DFT results

Pt2Si (platinum silicide) in Pnma, No. 62, (010) slab, d_slab = 3.6 Å by WC (remark: doubtful) -> density of states within about 0.2 eV of the Fermi level 0.397 states/eV per atom
intermetallic Ni2Al5 in C2/m, No. 12, (100) slab, d_slab = 4.4 Å by LDA -> density of states within about 0.2 eV of the Fermi level 0.592 states/eV per atom
intermetallic NbW2Mo3 in C2/m, No. 12 by r²SCAN+SOC -> density of states within about 0.2 eV of the Fermi level 0.448 states/eV per atom
MoSi2C3 in Imm2, No. 44, (010) slab, d_slab = 14.5 Å by PBE -> density of states within about 0.2 eV of the Fermi level 0.376 states/eV per atom
cementite-type Pd3P, (010) slab, d_slab = 3.7 Å by PW91 -> density of states within about 0.2 eV of the Fermi level 0.773 states/eV per atom
Co3Ni2Si10 (cobalt nickel silicide) in C2/m, No. 12, (100) slab, d_slab = 10.9 Å by r²SCAN+rVV10 -> density of states within about 0.2 eV of the Fermi level 0.350 states/eV per atom
intermetallic CuZr2 in I4/mmm, No. 139 by WC -> density of states within about 0.2 eV of the Fermi level 0.642 states/eV per atom, mean Fermi velocity 3.934 10⁵ m/s
L12 AlZr3, (111) slab, d_slab = 10.0 Å by PBEsol -> density of states within about 0.2 eV of the Fermi level 1.509 states/eV per atom
Na2CdPb in F-43m by WC -> density of states within about 0.2 eV of the Fermi level 0.175 states/eV per atom, mean Fermi velocity 7.487 10⁵ m/s
fluorite-type CoSi2 in Fm-3m, No. 225, (110) slab, d_slab = 7.5 Å by PBEsol -> density of states within about 0.2 eV of the Fermi level 0.643 states/eV per atom
AgCuIn4 in I422 by PBE -> density of states within about 0.2 eV of the Fermi level 0.377 states/eV per atom
Ti2ZnSi (titanium zinc silicide) in Pmmm, No. 47, (110) slab, d_slab = 6.8 Å by PBEsol -> density of states within about 0.2 eV of the Fermi level 1.159 states/eV per atom
intermetallic Fe3Al in Fm-3m, No. 225, (110) slab, d_slab = 6.0 Å by LDA -> density of states within about 0.2 eV of the Fermi level 1.045 states/eV per atom, spin polarisation near the Fermi level -45.31 %, largest spin moment on one atom 2.390 μB
intermetallic CoNi in R-3m, No. 166, (10-10) slab, d_slab = 3.5 Å by PBEsol -> density of states within about 0.2 eV of the Fermi level 1.398 states/eV per atom, spin polarisation near the Fermi level -76.97 %, largest spin moment on one atom 1.847 μB
NiZnAl4 in I422, (100) surface, 6.0 Å film by PBEsol -> density of states within about 0.2 eV of the Fermi level 0.427 states/eV per atom
ScHf3 in P63/mmc, (0001) surface, 10.1 Å film by revPBE -> density of states within about 0.2 eV of the Fermi level 1.328 states/eV per atom